{"formula": "ordered Ga₀.₂₅Al₀.₇₅P₀.₅As₀.₅", "sg": "P4̄m2", "case": "neutral Al-on-As antisite defect, 32-atom cell, μi = μi(pure element)", "xc": "DFT (PBEsol)", "remark": "doubtful", "formation energy [eV]": 3.49}
{"formula": "IrPd3Ge2Si2", "sg": "Pm", "case": "As substituting for Ge (site 2 of 2), 12.5% As", "xc": "r2SCAN meta-GGA", "lattice parameter a [Å]": 5.613, "b lattice parameter [Å]": 3.531, "unit cell dimension c [Å]": 6.196, "mean dopant-site bond length (CN = 8) [Å]": 2.662, "change in average atomic volume [%]": 0.371}
{"formula": "Cd₂Cs₂OSe₂ (010)", "sg": "C2/m", "case": "4.3 Å thick film", "xc": "HSE06 hybrid DFT", "calculated minimum direct energy gap [eV]": 2.339}
{"formula": "Sn₈CuY₄", "sg": "Pmm2", "case": "Lu-for-Y substitution (site 2 of 4), sublattice concentration 1/8", "xc": "r2SCAN meta-GGA", "remark": "doubtful", "D(E) averaged from about 0.4 eV below to about 0.4 eV above EF [states/eV per atom]": 0.342}
{"formula": "AuScBa", "sg": "P4/nmm", "case": "Hf-for-Sc substitution, sublattice concentration 1/8", "xc": "r2SCAN meta-GGA", "lattice parameter a [Å]": 4.878, "unit cell dimension c [Å]": 7.591, "mean dopant-site bond length (CN = 4) [Å]": 2.747, "change in average atomic volume [%]": -0.215}
{"formula": "AuMn₂C (112̄0)", "sg": "R3̄m", "case": "7.2 Å thick film", "xc": "HSE06 hybrid DFT", "calculated band gap Eg [eV]": 0.00}
{"formula": "Cu₃Ni₃Ti₂ (101̄0)", "sg": "R32", "case": "7.8 Å thick film", "xc": "r2SCAN meta-GGA", "mean nearest-neighbor separation [Å]": 2.385, "film thickness t from the outermost nuclear positions [Å]": 6.408, "closest atom–atom distance [Å]": 2.336}
{"formula": "CsAlCl4", "sg": "Pnma", "case": "(100) surface, 17.5 Å film", "xc": "DFT-LDA", "ionization energy [eV]": 7.00}
{"formula": "GaRu₄Y₅", "sg": "P4/mmm", "xc": "DFT (PBEsol)", "bulk modulus B0 [GPa]": 109}
{"formula": "In3SbS6", "sg": "P21/m", "case": "(010) surface, 7.7 Å film", "xc": "r²SCAN+SOC", "remark": "doubtful: it includes the strain energy of another functional's geometry", "surface formation energy [J/m^2]": 0.31}
{"formula": "Ga₃CuGd (100)", "sg": "I4mm", "case": "8.2 Å thick film", "xc": "HSE12", "calculated band gap Eg [eV]": 0.00}
{"formula": "Sc₈AsPS₄", "sg": "Amm2", "xc": "r2SCAN meta-GGA", "ΔEf [eV atom⁻¹]": -1.69}
{"formula": "ZnAu₂Ni", "sg": "P4mm", "xc": "DFT (PBEsol)", "softest optical mode frequency at q = 0 (negative if unstable) [cm-1]": 67.24}
{"formula": "Ag2Ga2STe3", "sg": "C2", "case": "P substituting for Te (site 1 of 2), 1 in 12", "xc": "r2SCAN meta-GGA", "energy of substitution [eV]": 1.01}
{"formula": "RhPt4Al5", "sg": "P4/m", "case": "(110) surface, 14.3 Å film", "xc": "r2SCAN meta-GGA", "mean nearest-neighbor separation [Å]": 2.556, "film thickness t from the outermost nuclear positions [Å]": 13.18, "closest atom–atom distance [Å]": 2.488}
{"formula": "CaO3", "case": "(010) film, about 9 Å thick, with Se for the outermost O", "xc": "r2SCAN meta-GGA", "electron affinity χ [eV]": 3.96}
{"formula": "Zn₂CdS₃", "sg": "Cm", "xc": "HSE06 hybrid DFT", "calculated largest energy gap near the Fermi level [eV]": 2.776, "calculated HOMO-LUMO gap [eV]": 2.776}
{"formula": "CrB-type VB", "sg": "Cmcm", "case": "(100) surface, 9.0 Å film", "xc": "r2SCAN meta-GGA", "surface formation energy [J/m^2]": 4.66}
{"formula": "ordered Sc₀.₂₅In₀.₂₅Al₀.₅N (010)", "sg": "C2/m", "case": "7.6 Å thick film", "xc": "HSE06 hybrid DFT", "calculated band gap Eg [eV]": 0.79}
{"formula": "Ga3PAs2", "sg": "C222", "case": "Sn substituting for Ga (next to 2 As and 2 P), 4.17% Sn", "xc": "r2SCAN meta-GGA", "lattice parameter a [Å]": 5.626, "b lattice parameter [Å]": 16.88, "unit cell dimension c [Å]": 5.632, "mean dopant-site bond length (CN = 4) [Å]": 2.579, "change in average atomic volume [%]": 1.900}
{"formula": "Sn₂Ni", "sg": "Fm3̄m", "case": "neutral Sn vacancy, supercell of 24 atoms", "xc": "r2SCAN meta-GGA", "average outward displacement of the defect's nearest neighbors [Å]": 0.093, "largest displacement magnitude among host-lattice atoms [Å]": 0.158}
{"formula": "GaCuPt₄ (100)", "sg": "C2/m", "case": "22.0 Å thick film", "xc": "HSE06 hybrid DFT", "D(E) averaged from about 0.2 eV below to about 0.2 eV above EF [states/eV per atom]": 0.383}
{"formula": "MgCa₃S₃O", "sg": "Amm2", "xc": "MACE-MPA-0 (machine-learned potential)", "GH [GPa]": 32.65, "polycrystalline Young's modulus (Hill) [GPa]": 81.09, "maximum phonon frequency at Γ (simulation cell) [cm-1]": 387.0, "polycrystalline Poisson's ratio ν (Hill average)": 0.242, "longitudinal wave speed cL in a polycrystal [km s⁻¹]": 6.177, "transverse elastic wave velocity in the polycrystal [km s⁻¹]": 3.605}
{"formula": "CoRuY₂", "sg": "Fm3̄m", "xc": "DFT-LDA", "remark": "doubtful: it includes the strain energy of another functional's geometry", "ΔEf [eV atom⁻¹]": -0.21}